Computed values

compound & system & functional & remark & result \\
\hline
undercoordinated Si site (one dangling bond, three bonds to O) occupied by P instead of Si near the interface of SiO$_2$ on {0001}-oriented 4H-SiC & 4.6 Å into the amorphous SiO2 from interface 1, the Si face, (0001), of 4H-SiC against SiO2 & HSE06 & one site in one model; not checked against measurements & passivation reaction energy (negative if exothermic) exchanging atoms with black P and Si (Fermi level at mid-gap of 4H-SiC) 0.96 eV \\
Si dangling bond (backed by three O) with P in place of the Si near the interface of SiO2 on Si(110) & 4.3 Å into the amorphous SiO2 from interface 2 & HSE06 & one site in one model; not checked against measurements & passivation reaction energy (negative if exothermic) exchanging atoms with black P and Si (Fermi level at mid-gap of Si) 0.84 eV \\